Calculated properties

With GGA-PBEsol, we obtain for a neutral O vacancy (site 6 of 6) in Ga3AlO6 (Cm) (30-atom cell) a mean outward shift of the defect site's first shell of neighbours of -0.120 Å and a largest shift of a host atom of 0.533 Å.